DFT results

vdW-DF-C09 gives the (100) facet of VWN2 (No. 44) (7.0 Å thick layer) (remark: doubtful: it includes the strain energy of another functional's geometry) a surface energy γ of 3.4 J m⁻². DFT-PBE predicts that the (010) facet of PtPd3Ni2Si3 (No. 38) (10.6 Å thick layer) has an electron work function of 4.6 eV. r2SCAN+rVV10 gives the (001) facet of MoPt2-type VPt2 (No. 71) (12.6 Å thick layer) (remark: doubtful: it includes the strain energy of another functional's geometry) a surface energy γ of 2.8 J m⁻². MACE-MPA-0 (machine-learned potential) predicts that WGeSi (Cm) has a polycrystalline shear modulus in the Voigt-Reuss-Hill approximation of 160.7 GPa, an isotropic Young's modulus in the Voigt–Reuss–Hill (VRH) scheme of 390.9 GPa and a VRH Poisson's ratio of 0.216. DFT-r2SCAN gives a neutral O monovacancy (site 4 of 4) in HfTi2VO8 (No. 35) (24-atom supercell, referenced to the pure elements) (remark: doubtful) a formation enthalpy of 3.4 eV. PBEsol+D3 gives the (001) surface of CsGaS2-mC16 (C2/c) (8.3 Å film) (remark: doubtful: it includes the strain energy of another functional's geometry) a surface energy γ of 0.6 J m⁻². DFT-PBEsol gives Y2Sc6AlGaN10 (No. 1) (remark: doubtful: the gap is so narrow that the bands may be inverted) a harmonic mean of the directional hole effective masses of 0.464 m_e. Stillinger-Weber (force field) gives Zn5SeTe4 (No. 160) a polycrystalline shear modulus in the Voigt-Reuss-Hill approximation of 24.31 GPa, an isotropic Young's modulus in the Voigt–Reuss–Hill (VRH) scheme of 64.37 GPa, an elastic constant C11 of 96.21 GPa, an elastic constant C12 of 46.35 GPa, an elastic constant C13 of 41.57 GPa and an elastic constant C33 of 97.55 GPa.